{"formula": "outward O diffusion at TaSi2(10-12) (Si-terminated)", "case": "1.0 O atoms/nm², from its most stable site 2.15 to 4.3 Å deep to that up to 2.15 Å deep", "xc": "RPBE on rescaled rev-vdW-DF2 geometries", "remark": "not checked against measurements", "overall activation barrier Ea (not ZPE-corrected) [eV]": 0.07}